DFT results

We ran PET-MAD-S 1.6+D3(BJ) (machine-learned potential) on CdLiRbTe2 in I-4m2 and found that its B0 is 21 GPa.

When AgAl3As2Se2 in P-4m2 is calculated with LDA, the electron effective mass is 0.13 m_e.

When AsB4N2P in Pm (P = 3 GPa) is calculated with r2SCAN, the maximum first-shell bond length around arsenic is 2.022 Å and the relative volume variation is -1.370 %.

When tetragonal tungstic oxide in P4/ncc (+3% uniaxial deformation along [110], cell otherwise fixed) is calculated with PET-OMAD-S (machine-learned potential), the lowest zone-center optical phonon frequency (negative if imaginary) is -246.8 cm^-1.

When SrEuCu2As2 in P-3m1 is calculated with PBEsol, the elastic constant C13 is 39.52 GPa, the elastic constant C33 is 89.56 GPa, the elastic constant C44 is 42.82 GPa, the largest on-site spin moment is 6.778 μ_B, the Hill-averaged Poisson ratio is 0.226 and the polycrystalline longitudinal elastic wave velocity vl is 4.394 km s⁻¹.

When Ag3Hf2TiZr6 in Cmmm (+3% biaxial (001) strain at constant perpendicular cell length) is calculated with AM05, the near-Fermi-level density of states (DOS, window half-width ≈ 0.4 eV) is 0.975 states/eV per atom.

We ran PBEsol on Mn3HgTe4 in Pm (remark: not the ground state) and found that its lowest zone-center optical phonon frequency (negative if imaginary) is 21.94 cm^-1.

We ran PBEsol on magnesium germanium diphosphide in Pna2_1 and found that its average volume per atom is 22.0 A^3/atom.

When Hf2N4RuZr in P-6m2 is calculated with r2SCAN, the ρ is 11.02 g/cm3, the average nearest-neighbor distance ⟨dNN⟩ is 2.235 Å, the cell parameter a is 3.135 Å, the c-axis lattice parameter is 10.72 Å and the mean distance d_avg of the 6 nearest atoms from the Ru site is 2.243 Å.

When Ni4RhW in F-43m is calculated with r2SCAN, the average volume per atom is 11.6 A^3/atom.

We ran PBEsol on ordered Cd0.4Zn0.6Se in R3m and found that its average volume per atom is 24.6 A^3/atom.

We ran r2SCAN on AsBa in P-6m2 and found that its calculated energy band gap is 0.49 eV.

When Nb2AlC in R-3m is calculated with PBEsol, the lowest zone-center optical phonon frequency (negative if imaginary) is 170.6 cm^-1.

When ordered Cd0.5Hg0.5Se in P4/mmm is calculated with HSE06, the lowest zone-center optical phonon frequency (negative if imaginary) is 38.91 cm^-1.

We ran r2SCAN on BiInO2 in R-3m and found that its E_form is -1.35 eV atom⁻¹.

We ran HSE06+D3(BJ) on S5SeZr3 in Cm (in the unit cell of Sn3S5Se) and found that its calculated smallest valence-to-conduction band gap at the same k-point is 1.445 eV.

When ordered Cd0.2Zn0.8S0.8Se0.2 in I-4m2 is calculated with HSE06, the calculated smallest valence-to-conduction band gap at the same k-point is 2.707 eV and the reciprocal of the direction-averaged inverse hole effective mass is 0.406 m_e.

We ran r2SCAN on In2LaSc4Te4Y in I4mm and found that its average volume per atom is 27.2 A^3/atom.

When Cl3CsRb2 in P-3m1 is calculated with N12, the electron effective mass is 0.44 m_e.

When Ba2MgH6 in Fm-3m is calculated with PBEsol (remark: without LO-TO splitting), the maximum zone-center phonon frequency (no LO-TO splitting) is 1206 cm^-1.

We ran LDA on ordered Cs0.5Rb0.5F in P4/mmm and found that its reciprocal of the direction-averaged inverse hole effective mass is 1.828 m_e.

When C2Er2LaN in P-3m1 is calculated with r2SCAN, the total magnetic moment per atom is 1.29 μB/atom.

We ran LDA on CuScTe2 in R3m (remark: doubtful: the gap is so narrow that the bands may be inverted) and found that its electron effective mass is 1.82 m_e.

We ran HSE06 on Ti3MoW2Ge2Si in Amm2 and found that its calculated energy band gap is 0.00 eV.